Computed values

orthorhombic ZrO$_2$ (zirconium dioxide) in Pca2$_1$ was studied in r²SCAN, where its ion-clamped dielectric constant equals 5.04, its frequency of the lowest-lying optic mode at the zone centre equals 121 1/cm and its wavenumber of the highest vibrational mode at the Brillouin zone center with TO–LO splitting equals 792 1/cm. In the lab, ZrO2 (phase not stated) shows an electronic permittivity of 4.8 (from refractive index squared). orthorhombic strontium hafnate in Pnma was studied in r²SCAN, where its ion-clamped dielectric constant equals 4.08, its frequency of the lowest-lying optic mode at the zone centre equals 88 1/cm and its wavenumber of the highest vibrational mode at the Brillouin zone center with TO–LO splitting equals 813 1/cm. RaSrHf2O6 in Pmma was studied in r²SCAN, where its ion-clamped dielectric constant equals 4.25, its frequency of the lowest-lying optic mode at the zone centre equals -44 1/cm and its wavenumber of the highest vibrational mode at the Brillouin zone center with TO–LO splitting equals 822 1/cm. MnV2O4 in I41/a was studied in PBEsol+U, where its ion-clamped dielectric constant equals 5.79, its frequency of the lowest-lying optic mode at the zone centre equals 158 1/cm and its wavenumber of the highest vibrational mode at the Brillouin zone center with TO–LO splitting equals 660 1/cm. Within r²SCAN, triclinic NaC$_4$N$_3$ (sodium tricyanomethanide) in P$\bar{1}$ is found to have an ion-clamped dielectric constant of 2.40, a frequency of the lowest-lying optic mode at the zone centre of 50 1/cm and a wavenumber of the highest vibrational mode at the Brillouin zone center with TO–LO splitting of 2304 1/cm. monoclinic Lu(OH)Cl$_2$ in P2$_1$/m was studied in r²SCAN, where its ion-clamped dielectric constant equals 3.26. RhPSe in P213 was studied in r²SCAN, where its ion-clamped dielectric constant equals 17.46, its frequency of the lowest-lying optic mode at the zone centre equals 146 1/cm and its wavenumber of the highest vibrational mode at the Brillouin zone center with TO–LO splitting equals 408 1/cm. Within r²SCAN, cubic Ba$_2$LuNbO$_6$ in Fm$\bar{3}$m is found to have an ion-clamped dielectric constant of 4.54, a frequency of the lowest-lying optic mode at the zone centre of -28 1/cm and a wavenumber of the highest vibrational mode at the Brillouin zone center with TO–LO splitting of 805 1/cm. hexagonal NaHg$_2$O$_2$I in P6$_2$22 was studied in r²SCAN, where its ion-clamped dielectric constant equals 4.97. Within r²SCAN, rhombohedral BeCN$_2$ in R3m is found to have an ion-clamped dielectric constant of 3.50. tetragonal ordered Rb0.5K1.5O in P-4m2, No. 115 was studied in r²SCAN, where its ion-clamped dielectric constant equals 3.02, its frequency of the lowest-lying optic mode at the zone centre equals 47 1/cm and its wavenumber of the highest vibrational mode at the Brillouin zone center with TO–LO splitting equals 340 1/cm. orthorhombic RbPbSb in Imm2 was studied in r²SCAN, where its ion-clamped dielectric constant equals 17.45. Within PBE+U, Cs2NaMoF6 in Fm-3m is found to have an ion-clamped dielectric constant of 2.36, a frequency of the lowest-lying optic mode at the zone centre of 68 1/cm and a wavenumber of the highest vibrational mode at the Brillouin zone center with TO–LO splitting of 475 1/cm. delafossite CuCoO$_2$ in R$\bar{3}$m was studied in r²SCAN+U, where its ion-clamped dielectric constant equals 9.12, its frequency of the lowest-lying optic mode at the zone centre equals 146 1/cm and its wavenumber of the highest vibrational mode at the Brillouin zone center with TO–LO splitting equals 766 1/cm. Within r²SCAN, orthorhombic Sr$_2$CaF$_6$ in Immm is found to have an ion-clamped dielectric constant of 2.17, a frequency of the lowest-lying optic mode at the zone centre of 117 1/cm and a wavenumber of the highest vibrational mode at the Brillouin zone center with TO–LO splitting of 421 1/cm.